Computed values

Formula; Symmetry; System; Theory; Remark; Result
quicksilver; P6/mmm; -; r2SCAN meta-GGA; -; net spin moment 0.00 μB/atom
kesterite Ag2GeSe4Zn; -; -; the study of doping limits (r2SCAN, against HSE06's band edges); -; "n-type pinning energy below the CBM 0.16 eV; lowest Fermi level attainable by p-type doping, referenced to the VBM 0.10 eV"
Hf3Te(0 0 1); P4/nmm; -; r2SCAN meta-GGA; -; E_surf 0.07 J/m²
Al48Ge11HfO96; C2/m; -; HSE06 hybrid DFT; -; calculated Eg 5.87 eV
N8Si5Sr2(1 0 1); Pmn2_1; -; r2SCAN meta-GGA; may be polar; E_surf 2.00 J/m²
HfNbO4; I4_1md; Cu at an interstitial site; r2SCAN meta-GGA; -; "ΔV on adding one Cu atom 8.2 Å^3; change in the cell's net magnetic moment due to a single copper interstitial 0.55 μ_B"
Hf4N3; R3m; isolated Sb impurity; r2SCAN meta-GGA; -; "E_sol(Sb_Hf) 1.04 eV; ΔH_sol(Sb on Hf site) at saturation 1.92 eV; volume change per Sb atom substituting for Hf 7.1 Å^3"
Co5Ti; Cmmm; -; r2SCAN meta-GGA; -; "D_calc 8.31 g/cc; atomisation energy per atom 4.79 eV atom⁻¹; DOS(EF) 0.63 per eV per atom"
AlCaLaO4; I4mm; -; DFT-LDA; -; "ionisation energy of a hydrogen-like donor 27.3 meV; effective Bohr radius of a hydrogenic donor 12.0 angstrom; static relative permittivity εr screening a point charge 21.7"
F2InMg4Na3O22Si8; P1; -; HSE06 hybrid DFT; -; calculated minimum vertical gap between the valence and conduction bands 6.08 eV
InLaS3; Pnma; -; r2SCAN meta-GGA; -; bulk modulus K 78 GPa
IPr2Zn2; P-6m2; -; r2SCAN meta-GGA; -; "D_calc 6.45 g/cc; energy relative to competing phases -27 meV/atom; DOS(EF) 0.60 per eV per atom"
Mg3RhSn(0 1 1); Cmcm; -; GGA-PBEsol; -; E_surf 1.01 J/m²
BeTe4Zn3; I-42m; -; DD-r2SCANH with spin-orbit coupling; -; DD-r²SCANH Eg(min. direct) − Eg(fundamental) 0.08 eV
NiAlSi; F-43m; -; r2SCAN meta-GGA; -; "shear modulus 70 GPa; Young modulus 181 GPa"
CoAl2Si2; C2/m; -; r2SCAN meta-GGA; -; enthalpy of formation -0.21 eV atom⁻¹